First-principles data

Q: What does r2SCAN meta-GGA give for ordered Ba0.5SrCa1.5SiCl2 [#5]?
A: The density is 2.914 g/cm³, the avg. NN distance r_NN is 2.968 angstrom, the cell parameter a is 7.574 angstrom, the lattice parameter b is 13.18 angstrom, the unit cell dimension c is 7.564 angstrom and the β angle of the conventional unit cell is 107.9 deg.

Q: What does r2SCAN meta-GGA give for GaMn2Cr [#225] (biaxially strained by +2.4% in the (001) plane) (remark: doubtful: the run may have ended in a false, metastable or unconverged electronic or spin state)?
A: The density is 6.249 g/cm³, the avg. NN distance r_NN is 2.714 angstrom, the minimum first-shell distance around Ga is 2.714 angstrom, the maximum first-shell bond length around gallium is 2.714 angstrom and the strain perpendicular to the (001) plane is -0.684 %.

Task: estimate the r2SCAN meta-GGA result for SiGeN2O [#1].
Answer: density 3.936 g/cm³, avg. NN distance r_NN 1.702 angstrom, cell parameter a 5.278 angstrom, lattice parameter b 5.452 angstrom, unit cell dimension c 5.678 angstrom and average bond length from Ge to its 4 closest atoms 1.816 angstrom

Q: What does r2SCAN meta-GGA give for CdAg2GeSe3S [#8]?
A: The density is 5.451 g/cm³, the avg. NN distance r_NN is 2.407 angstrom, the cell parameter a is 8.174 angstrom, the lattice parameter b is 8.278 angstrom, the unit cell dimension c is 7.256 angstrom and the β angle of the conventional unit cell is 123.8 deg.

Q: What does r2SCAN meta-GGA give for LaIn2BiTe3S [Pm]?
A: The density is 5.919 g/cm³, the avg. NN distance r_NN is 3.005 angstrom, the cell parameter a is 7.676 angstrom, the lattice parameter b is 4.459 angstrom, the unit cell dimension c is 8.490 angstrom and the β angle of the conventional unit cell is 106.6 deg.

Q: What does r2SCAN meta-GGA give for ordered Sr0.25Ca0.75RuP [#107]?
A: The density is 4.601 g/cm³, the avg. NN distance r_NN is 2.590 angstrom, the cell parameter a is 5.656 angstrom, the unit cell dimension c is 16.61 angstrom, the average bond length from Sr to its 8 closest atoms is 3.273 angstrom and the average bond length from Ca to its 8 closest atoms is 3.125 angstrom.

Task: estimate the r2SCAN meta-GGA result for GaCsTe2 [#15].
Answer: density 4.518 g/cm³, avg. NN distance r_NN 2.982 angstrom, cell parameter a 8.278 angstrom, lattice parameter b 13.31 angstrom, unit cell dimension c 6.727 angstrom and β angle of the conventional unit cell 114.7 deg

Q: What does r2SCAN+D3(BJ) give for TiHf2S4Se2 [#8]?
A: The density is 5.720 g/cm³, the avg. NN distance r_NN is 2.490 angstrom, the cell parameter a is 6.231 angstrom, the lattice parameter b is 10.81 angstrom, the unit cell dimension c is 5.955 angstrom and the β angle of the conventional unit cell is 90.38 deg.